Computed values

| Formula | Space group | System | Method | Remark | Result |
|---|---|---|---|---|---|
| AuCu4In | Cmmm | - | r2SCAN+rVV10 | - | density of electronic states g(E) within roughly 0.2 eV on either side of the Fermi level 0.283 states/eV per atom |
| Mg5MnPt6 | Immm | - | hybrid DFT (HSE06) | not the ground state | density of electronic states g(E) within roughly 0.4 eV on either side of the Fermi level 0.187 states/eV per atom; spin polarisation of the electronic states near the Fermi level -9.08 %; maximum site-projected spin moment 4.433 μB |
| MoCrW | P-4m2 | - | PET-OMat-S (machine-learned potential) | - | G_Hill 65.30 GPa; isotropic Young's modulus in the Voigt–Reuss–Hill (VRH) scheme 179.6 GPa; elastic tensor component C11 342.7 GPa; elastic tensor component C12 178.1 GPa; elastic tensor component C13 202.8 GPa; elastic tensor component C33 304.0 GPa |
| RbLi3S2 | C2/m | +1.5% equibiaxial strain in (100) | DFT (r2SCAN) | - | strain energy 0.952 meV per atom; average of the two in-plane principal stresses (tension taken as positive) 0.742 GPa |